We ran optB88-vdW//rev-vdW-DF2 on the reaction SiH₃Cl* → SiH₃* + Cl* on Si-terminated IrSi(011) (axes b < a < c) precovered with 5.1 F per nm² (supercell area of 1.57 nm²) (remark: the same calculation in rev-vdW-DF2 missed its lab check on clean surfaces' barriers) and found that its reverse barrier height, E_b,rev, from products at infinite separation on the surface is 2.43 eV and its apparent activation energy relative to the gas-phase reactant is 1.11 eV.
When the reaction SiH4* → SiH3* + H* on Co/Si-terminated CoSi(100) precovered with 3.4 CO per nm² (1.17 nm² cell) is calculated with optB88-vdW//rev-vdW-DF2 (remark: the same calculation in rev-vdW-DF2 missed its lab check on clean surfaces' barriers), the reverse barrier height, E_b,rev, from products at infinite separation on the surface is 0.45 eV and the apparent activation energy relative to the gas-phase reactant is -0.89 eV.